First-principles data

Sc₂BAlN₄ (P3m1); GGA-PBEsol; unit-cell parameter a 3.193 Å; unit-cell parameter c 10.16 Å; mass per unit volume 3.399 g/cm^3; mean nearest-neighbour (NN) spacing 1.835 Å; mean B–neighbor distance (4 nearest neighbors) 1.797 Å
Pb3SnI8 (P2/m), sheet, 2 layers; r2SCAN+D3(BJ); E_vac − E_CBM 3.67 eV
Al₂VSc (Pmmm); MACE-MPA-0 (machine-learned potential) (remark: without LO-TO splitting); maximum zone-center phonon frequency (no LO-TO splitting) 297 1/cm
chalcopyrite Ga₀.₅Al₀.₅P(110) slab, 5.8 Å slab; GGA-PBE (remark: doubtful: it includes the strain energy of another functional's geometry); surface energy γ 0.90 J/m²
ordered Si₀.₅Ge₀.₅ (P1), carbon-on-germanium substitution (site 4 of 4), sublattice concentration 1/16; PET-OMAD-S (machine-learned potential); ΔE_sub 1.26 eV
ZrHfS₂Se₂ (Pm), neutral interstitial hafnium, 24-atom cell, chemical potentials of the pure elements; PET-OMAD-S+D3(BJ) (machine-learned potential); formation energy -1.80 eV
WMoSe2Te2 (P-6m2), neutral Mo-on-W antisite, 24-atom cell, from the pure elements; SevenNet-l3i5 (machine-learned potential) (remark: doubtful: it includes the strain energy of another functional's geometry); formation energy -0.38 eV
Al₂GaInN₄(11-20) slab (P3m1), 8.1 Å slab; GGA-PBE; IP 5.40 eV
Zn₂Cd₃MgO₆ (P3m1), neutral oxygen-site vacancy (site 3 of 6), 36-atom host supercell; GGA-PBE; avg. 1NN radial relaxation around the defect (+ outward, − inward) -0.065 Å; largest atomic shift in the host crystal 0.467 Å
NaCl-type sodium bromide, sulfur-on-bromine substitution, sublattice concentration 1/16; PET-OMat-S (machine-learned potential); ΔE_sub 2.61 eV
NbTaO₅ (C2/m); GGA-PBEsol; mean Ta–neighbor distance (6 nearest neighbors) 1.986 Å; mean Nb–neighbor distance (6 nearest neighbors) 1.993 Å
CsCl-type AgLi(110) slab, 11.2 Å slab; GGA-PBE; surface energy γ 0.61 J/m²
Al2CS (R3m), (11-20) surface, 8.7 Å film; PBEsol+D3(BJ); E_vac − E_CBM 4.06 eV
ordered SnS₁.₄Se₀.₆ (P3m1), arsenic-on-sulfur substitution (site 6 of 7), 14.3% As-doped; PBE+D3(BJ); unit-cell parameter a 3.706 Å; unit-cell parameter c 29.82 Å; average distance from the dopant site to its 3 nearest neighbors 2.818 Å; relative change in volume per atom 0.941 %
PdCoFe₁₄ (Pm-3m); PET-OMat-S (machine-learned potential); Voigt–Reuss–Hill shear modulus 77.33 GPa; Hill-averaged Young's modulus 198.4 GPa; ω_max(Γ) of the simulation cell 304.4 1/cm; excess enthalpy over a mechanical mixture of Im-3m Fe₇Co and Im-3m Fe₇Pd -7.547 meV/atom; Poisson's ratio (Hill) 0.283; vL (polycrystal) 5.556 km/s
In₃Al₂ScY₂N₈ (Cmm2); PET-OMAD-S (machine-learned potential); volume 11.9 Å^3/atom
Al₄Ni₃(001) slab (C2/m), 4.5 Å slab; BLYP (remark: doubtful: it includes the strain energy of another functional's geometry); surface energy γ 1.08 J/m²
Pt₂Ti₂GeSi (R3m); GGA-PBEsol; conduction-band effective mass 0.54 m_e
TaFeBi (F-43m); r²SCAN; conduction-band effective mass 0.38 m_e
AlBN₂(010) slab (Pmc2₁), 5.0 Å slab; r²SCAN; IP 6.31 eV
GaIn₃Te₂Se₂ (P3m1), neutral indium-site vacancy (site 3 of 3), 32-atom host supercell; PBE+D3(BJ); calculated HOMO-LUMO gap 0.000 eV
β-AuTi₃, copper-on-gold substitution, sublattice concentration 1/8; WC (remark: doubtful: it includes the strain energy of another functional's geometry); ΔE_sub 1.38 eV
4H-tin disulfide, two-dimensional crystal, N = 2 layers; LDA; E_vac − E_CBM 5.49 eV; vs lab value: SnS2 (P-3m1): electron affinity 4.16 eV (single crystal, 300 K, slight surface contamination, possible band bending, XPS and IPES)
Sr2CuO2I2 (I4/mmm), sheet, 2 layers; PBE+D3(BJ); cleavage energy Ecl 0.35 J/m²